formula, space group, system, method, remark, result
CaCO3, P321, holes, r2SCAN + SOC, -, highest power factor over relaxation time (300 K) 21 ×10¹⁰ W/(m K² s); highest power factor over relaxation time (600 K) 32 ×10¹⁰ W/(m K² s); highest power factor over relaxation time (900 K) 31 ×10¹⁰ W/(m K² s)
Ge(SO3)2, "P21/c, monoclinic", hole carriers, r2SCAN + SOC, "The holes are so heavy that they may hop rather than move in bands, which the calculation assumes", highest power factor over relaxation time (300 K) 14 ×10¹⁰ W/(m K² s); highest power factor over relaxation time (600 K) 17 ×10¹⁰ W/(m K² s); highest power factor over relaxation time (900 K) 17 ×10¹⁰ W/(m K² s)
CuPt2S4, "P2/m, monoclinic", hole carriers, HSE06 + SOC, -, highest power factor over relaxation time (300 K) 49 ×10¹⁰ W/(m K² s); highest power factor over relaxation time (600 K) 72 ×10¹⁰ W/(m K² s); highest power factor over relaxation time (900 K) 78 ×10¹⁰ W/(m K² s)
zinc(II) oxide, "P63mc, hexagonal", electron carriers, HSE06 + SOC, -, highest power factor over relaxation time (300 K) 2.0 ×10¹⁰ W/(m K² s); highest power factor over relaxation time (600 K) 5.9 ×10¹⁰ W/(m K² s); highest power factor over relaxation time (900 K) 11 ×10¹⁰ W/(m K² s)
Ag2GeSeS2, "Cmc21, orthorhombic", hole carriers, r2SCAN + SOC, "The undoped crystal's own electrons and holes change the coefficient by 10 μV/K or more up to 10¹⁹ per cm³ at 900 K, and the second set's often at heavier doping and lower temperature too. Those values hang on the gap, and on giving electrons and holes the same relaxation time. r2SCAN usually makes a gap too narrow. HSE06 gives these bands a gap of 1.45 eV", highest power factor over relaxation time (300 K) 11 ×10¹⁰ W/(m K² s); highest power factor over relaxation time (600 K) 26 ×10¹⁰ W/(m K² s); highest power factor over relaxation time (900 K) 37 ×10¹⁰ W/(m K² s)
IrSi3P3, "P21, monoclinic", electron carriers, r2SCAN + SOC, -, highest power factor over relaxation time (300 K) 13 ×10¹⁰ W/(m K² s); highest power factor over relaxation time (600 K) 30 ×10¹⁰ W/(m K² s); highest power factor over relaxation time (900 K) 38 ×10¹⁰ W/(m K² s)
silver hexafluorogermanate, "P21/c, monoclinic", hole carriers, r2SCAN + SOC, "The holes are so heavy that they may hop rather than move in bands, which the calculation assumes", highest power factor over relaxation time (300 K) 5.9 ×10¹⁰ W/(m K² s); highest power factor over relaxation time (600 K) 5.2 ×10¹⁰ W/(m K² s); highest power factor over relaxation time (900 K) 4.3 ×10¹⁰ W/(m K² s)
HgCdSeS, "R3m, rhombohedral", hole carriers, r2SCAN + SOC, "The undoped crystal's own electrons and holes change the coefficient by 10 μV/K or more up to 10¹⁸ per cm³ at 300 K, up to 10¹⁹ at 600 K and up to 10²⁰ at 900 K, and the second set's often at heavier doping and lower temperature too. Those values, of which some even have their sign reversed, hang on the gap, and on giving electrons and holes the same relaxation time. r2SCAN usually makes a gap too narrow. HSE06 gives these bands a gap of 0.58 eV", "highest power factor over relaxation time (with a coefficient of at least 100 microvolt per K, 300 K) 6.6 ×10¹⁰ W/(m K² s)"
Zr3SiO8, I-42m, holes, r2SCAN + SOC, -, highest power factor over relaxation time (300 K) 26 ×10¹⁰ W/(m K² s); highest power factor over relaxation time (600 K) 42 ×10¹⁰ W/(m K² s); highest power factor over relaxation time (900 K) 44 ×10¹⁰ W/(m K² s)
ReGaSi, P4/nmm, electrons, HSE06 + SOC, -, highest power factor over relaxation time (300 K) 15 ×10¹⁰ W/(m K² s); highest power factor over relaxation time (600 K) 46 ×10¹⁰ W/(m K² s); highest power factor over relaxation time (900 K) 79 ×10¹⁰ W/(m K² s)
Ag2HgSiTe3Se, Cm, electrons, HSE06 + SOC, -, highest power factor over relaxation time (300 K) 6.8 ×10¹⁰ W/(m K² s); highest power factor over relaxation time (600 K) 22 ×10¹⁰ W/(m K² s); highest power factor over relaxation time (900 K) 39 ×10¹⁰ W/(m K² s)
RbPaF6, "Cmme, orthorhombic", hole carriers, r2SCAN + SOC, "The holes are so heavy that they may hop rather than move in bands, which the calculation assumes", highest power factor over relaxation time (300 K) 4.7 ×10¹⁰ W/(m K² s); highest power factor over relaxation time (600 K) 5.2 ×10¹⁰ W/(m K² s); highest power factor over relaxation time (900 K) 5.7 ×10¹⁰ W/(m K² s)
scandium sesquitelluride, "Fddd, orthorhombic", electron carriers, r2SCAN + SOC, "The undoped crystal's own electrons and holes change the coefficient by 10 μV/K or more up to 10²⁰ per cm³ at 300 K, up to 10²⁰ at 600 K and up to 10²⁰ at 900 K, and the second set's often at heavier doping and lower temperature too. Those values hang on the overlap, and on giving electrons and holes the same relaxation time. r2SCAN can close a real gap. HSE06 gives these bands a gap of 0.26 eV", highest power factor over relaxation time (300 K) 11 ×10¹⁰ W/(m K² s); highest power factor over relaxation time (600 K) 25 ×10¹⁰ W/(m K² s); highest power factor over relaxation time (900 K) 38 ×10¹⁰ W/(m K² s)
Li2La2Ti3O10, "I4/mmm, tetragonal", hole carriers, r2SCAN + SOC, -, highest power factor over relaxation time (300 K) 32 ×10¹⁰ W/(m K² s); highest power factor over relaxation time (600 K) 50 ×10¹⁰ W/(m K² s); highest power factor over relaxation time (900 K) 58 ×10¹⁰ W/(m K² s)
LuAgSi, "P-62m, hexagonal", electron carriers, HSE06 + SOC, -, highest power factor over relaxation time (300 K) 1.7 ×10¹⁰ W/(m K² s); highest power factor over relaxation time (600 K) 3.9 ×10¹⁰ W/(m K² s); highest power factor over relaxation time (900 K) 7.5 ×10¹⁰ W/(m K² s)
AuN2Te, "P-1, triclinic", electron carriers, r2SCAN + SOC, "The undoped crystal's own electrons and holes change the coefficient by 10 μV/K or more up to 10¹⁸ per cm³ at 600 K and up to 10¹⁹ at 900 K, and the second set's often at heavier doping and lower temperature too. Those values hang on the gap, and on giving electrons and holes the same relaxation time. r2SCAN usually makes a gap too narrow. HSE06 gives these bands a gap of 1.13 eV", highest power factor over relaxation time (300 K) 23 ×10¹⁰ W/(m K² s); highest power factor over relaxation time (600 K) 48 ×10¹⁰ W/(m K² s); highest power factor over relaxation time (900 K) 65 ×10¹⁰ W/(m K² s)
Rb2LiDyBr6, "Fm-3m, cubic", electron carriers, r2SCAN + SOC, -, highest power factor over relaxation time (300 K) 13 ×10¹⁰ W/(m K² s); highest power factor over relaxation time (600 K) 27 ×10¹⁰ W/(m K² s); highest power factor over relaxation time (900 K) 33 ×10¹⁰ W/(m K² s)
La2MgPtO6, "P21/c, monoclinic", electron carriers, r2SCAN + SOC, -, highest power factor over relaxation time (300 K) 15 ×10¹⁰ W/(m K² s); highest power factor over relaxation time (600 K) 28 ×10¹⁰ W/(m K² s); highest power factor over relaxation time (900 K) 32 ×10¹⁰ W/(m K² s)
Ba2Nb2O7, "Cmc21, orthorhombic", electron carriers, HSE06 + SOC, -, highest power factor over relaxation time (300 K) 5.4 ×10¹⁰ W/(m K² s); highest power factor over relaxation time (600 K) 15 ×10¹⁰ W/(m K² s); highest power factor over relaxation time (900 K) 23 ×10¹⁰ W/(m K² s)
Se2S, "C2, monoclinic", electron carriers, r2SCAN + SOC, -, highest power factor over relaxation time (300 K) 10 ×10¹⁰ W/(m K² s); highest power factor over relaxation time (600 K) 37 ×10¹⁰ W/(m K² s); highest power factor over relaxation time (900 K) 65 ×10¹⁰ W/(m K² s)
Sr3MgPtO6, "R-3c, rhombohedral", electron carriers, HSE06 + SOC, "The electrons are so heavy that they may hop rather than move in bands, which the calculation assumes", highest power factor over relaxation time (300 K) 14 ×10¹⁰ W/(m K² s); highest power factor over relaxation time (600 K) 20 ×10¹⁰ W/(m K² s); highest power factor over relaxation time (900 K) 21 ×10¹⁰ W/(m K² s)
arsenic(III) selenide, "R-3m, rhombohedral", hole carriers, r2SCAN + SOC, "The undoped crystal's own electrons and holes change the coefficient by 10 μV/K or more up to 10¹⁸ per cm³ at 600 K and up to 10¹⁹ at 900 K, and the second set's often at heavier doping and lower temperature too. Those values, of which some even have their sign reversed, hang on the gap, and on giving electrons and holes the same relaxation time. r2SCAN usually makes a gap too narrow. HSE06 gives these bands a gap of 0.74 eV", highest power factor over relaxation time (300 K) 25 ×10¹⁰ W/(m K² s); highest power factor over relaxation time (600 K) 60 ×10¹⁰ W/(m K² s); highest power factor over relaxation time (900 K) 90 ×10¹⁰ W/(m K² s)
ordered In0.25Ga0.75N, "Cm, monoclinic", hole carriers, r2SCAN + SOC, -, "highest power factor over relaxation time (with a coefficient of at least 100 microvolt per K, 300 K) 8.0 ×10¹⁰ W/(m K² s)"
bismuth trisulfide, "C2/m, monoclinic", hole carriers, HSE06 + SOC, -, highest power factor over relaxation time (300 K) 5.9 ×10¹⁰ W/(m K² s); highest power factor over relaxation time (600 K) 14 ×10¹⁰ W/(m K² s); highest power factor over relaxation time (900 K) 23 ×10¹⁰ W/(m K² s)